When a Zn atom (bonded to 5 O; 4.00 Å from the defect) at interstitial H (charge -1; as a hydroxyl; nearest metals Zn at 2.6 Å, Zn at 2.7 Å, In at 2.7 Å, Ga at 3.1 Å and Ga at 3.3 Å) in InGaZnO₄ (amorphous) is calculated with LAK on r2SCAN geometries (remark: such values missed their lab check; a learned potential made the glass; metals trap two of the electrons, and in HSE06 such forms are almost never as stable as charge +1; includes a lasting rearrangement of the glass), the QCC C_Q for Zn-67 is 22.3 MHz.